First-principles data

AuGaZr [F-43m, No. 216] by SevenNet-l3i5 (machine-learned potential) -> bulk modulus 109 GPa
IrLiTe2 [P-3m1, No. 164] by SevenNet-l3i5 (machine-learned potential) -> bulk modulus 39 GPa